Computed values

Within PBEsol, V10Co (space group C2/m) is found to have a lowest optical phonon at the zone centre (negative if imaginary) of 175.6 cm⁻¹.

Within r2SCAN+D3(BJ), Ti substituting for Zr in Zr4AuAs (space group P4/mcc) (1 in 16) is found to have a substitution energy of 0.53 eV.

The (100) surface of Sr2In3 (space group Fdd2) (11.3 Å film) was studied in SOGGA (remark: doubtful: it includes the strain energy of another functional's geometry), where its surface energy equals 0.76 J/m².

Sr$_2$SeH$_2$ (space group C2/m) was studied in r2SCAN, where its volume equals 20.3 Å³ per atom.

The neutral tin self-interstitial (Sn$_{\mathrm{i}}$) in ordered Sn$_{0.25}$Si$_{0.75}$ (space group C2/m) (supercell size: 32 atoms) was studied in r2SCAN, where its density of states within about 0.4 eV of the Fermi level equals 0.179 states/eV per atom.

A neutral vacancy on the oxygen sublattice (V$_{\mathrm{O}}$) (next to 1 Pt and 2 Sn) in a sheet of SnPtO$_4$ (supercell size: 36 atoms) was studied in PBEsol (remark: doubtful), where its electron affinity equals 5.37 eV.

Pb2GeBr6 (space group P-31m) was studied in rVV10 (remark: without LO-TO splitting), where its highest zone-center phonon frequency equals 143 cm⁻¹.

I substituting for Se in skippenite (Bi2Se2Te) (space group R-3m) (1 in 14) was studied in rVV10 (remark: doubtful), where its substitution energy equals -0.16 eV.

Ge substituting for Si in SiWO5 (space group C2/c) (1 in 4) was studied in PBEsol, where its calculated widest gap near the Fermi level equals 2.575 eV and its calculated gap between filled and empty levels equals 2.575 eV.

An antimony-for-phosphorus substitution (Sb$_{\mathrm{P}}$) (site 2 of 5) in a sheet of AsP$_5$ (1/25 substitution) was studied in r2SCAN, where its calculated widest gap near the Fermi level equals 1.105 eV and its calculated gap between filled and empty levels equals 1.105 eV.

Within PET-MAD-S 1.6 (machine-learned potential), a neutral Ir vacancy in Sr2Ir2GaSi (space group P4mm) (24-atom cell, from the pure elements) is found to have a formation energy of 1.75 eV.

Within r2SCAN, lanthanum orthoniobate (LaNbO$_4$) (space group I4$_1$/a) is found to have a lattice constant a of 5.406 Å and a lattice constant c of 11.62 Å.

Within LDA, the (010) face of Pb$_3$CdSeTe$_3$ (space group Cm) (4.4 Å thin film) is found to have a calculated band gap of 1.59 eV.

A neutral vacancy on the hafnium sublattice (V$_{\mathrm{Hf}}$) in HfIrRh$_2$ (space group P4/mmm) (32-atom supercell, elemental reference states) was studied in PBEsol, where its formation energy equals 6.16 eV.

A neutral vacancy on the platinum sublattice (V$_{\mathrm{Pt}}$) in Pt$_2$Au$_{13}$ (space group P-1) (supercell size: 30 atoms) was studied in PBEsol, where its density of states within about 0.4 eV of the Fermi level equals 0.314 states/eV per atom.

A neutral hydrogen interstitial defect (H$_{\mathrm{i}}$) in Y$_4$N$_2$STe$_2$ (space group C2/m) (supercell size: 27 atoms) was studied in r2SCAN, where its largest shift of a host atom equals 0.299 Å.

Neutral antisite gallium on the arsenic sublattice (Ga$_{\mathrm{As}}$) (site 5 of 6) in Ga$_3$Al$_2$BAs$_6$ (space group P3m1) (48-atom supercell, elemental reference states) was studied in optB88-vdW (remark: doubtful: it includes the strain energy of another functional's geometry), where its formation energy equals 1.46 eV.

The (110) surface of AuAgIn (space group I4mm) (10.1 Å film) was studied in r2SCAN, where its density of states within about 0.2 eV of the Fermi level equals 0.290 states/eV per atom.

The (010) surface of TbIr2B2 (space group Fddd) (4.6 Å film) was studied in PBEsol, where its surface energy equals 2.07 J/m².

An antimony-for-tellurium substitution (Sb$_{\mathrm{Te}}$) (site 2 of 2) in Pt$_2$S$_2$SeTe (space group P3m1) (1/6 substitution) was studied in r2SCAN+D3(BJ), where its density of states within about 0.4 eV of the Fermi level equals 0.184 states/eV per atom.

A zinc-for-molybdenum substitution (Zn$_{\mathrm{Mo}}$) in layered hexagonal MgMoN$_2$ (1/8 substitution) was studied in PBEsol+U (remark: doubtful: the moment doesn't fit the electron count, so bands are partly filled on this k-mesh), where its calculated gap between filled and empty levels equals 0.000 eV.

Within rev-vdW-DF2, tetragonal Ba1 Ge1 Pd1 Si2 (100) (space group I4mm) (4.4 Å thick layer) is found to have a surface energy of 0.92 J/m².

In the lab, undoped SrTaNO2 (perovskite, I4/mcm) shows an optical gap of 2.1 eV (powder, from absorption onset wavelength, diffuse reflectance). A barium-for-strontium substitution (Ba$_{\mathrm{Sr}}$) in SrTaNO$_2$ (space group I4cm) (1/8 substitution) was studied in B1WC, where its calculated widest gap near the Fermi level equals 2.635 eV and its calculated gap between filled and empty levels equals 2.635 eV.

Within rev-vdW-DF2, a neutral Sr vacancy (3-fold site) in orthorhombic Sr2Si (space group Pnma) (24-atom cell, Sr-rich) is found to have a formation energy of 2.41 eV.

Within DD-PBE0, a neutral vacancy on the zinc sublattice (V$_{\mathrm{Zn}}$) (site 5 of 5) in MgZn$_5$S$_4$Se$_2$ (space group P3m1) (supercell size: 36 atoms) (remark: doubtful: the moment doesn't fit the electron count, so bands are partly filled on this k-mesh) is found to have a calculated widest gap near the Fermi level of 2.256 eV, a calculated gap between filled and empty levels of 0.000 eV, a net spin moment of the cell of 1 μB and a largest spin moment on one atom of 0.347 μB.

A neutral vacancy on the cesium sublattice (V$_{\mathrm{Cs}}$) in Cs$_2$CdNiF$_6$ (space group Fm-3m) (supercell size: 30 atoms) was studied in PBEsol (remark: not the ground state), where its net spin moment of the cell equals 7 μB and its largest spin moment on one atom equals 1.850 μB.

AgGaAl$_5$ (space group P4/mmm) was studied in PBEsol+D3(BJ), where its density of states within about 0.4 eV of the Fermi level equals 0.382 states/eV per atom.

Within HSE06, the (110) face of RuPtZnAl (space group F-43m) (12.7 Å thin film) (remark: doubtful) is found to have a density of states within about 0.2 eV of the Fermi level of 0.299 states/eV per atom.

A neutral Pd interstitial in Ca2ZrPd9 (space group P4/mmm) (24-atom cell) was studied in PBEsol, where its density of states within about 0.4 eV of the Fermi level equals 0.637 states/eV per atom.

Within WC, the (100) face of YPtAg$_2$ (space group I4/mmm) (8.0 Å thin film) (remark: doubtful: it includes the strain energy of another functional's geometry) is found to have a surface energy of 1.56 J/m².

Within r2SCAN, the (11-20) surface of Cr2WMoN4 (space group P-6m2) (5.6 Å film) (remark: doubtful: the cells may be in different spin or electronic states, so their differences needn't come from the stated change) is found to have a surface energy of 2.09 J/m².

The (101) surface of Rh2In2Sn (space group P4/mbm) (11.4 Å film) was studied in r2SCAN+SOC, where its density of states within about 0.2 eV of the Fermi level equals 0.481 states/eV per atom.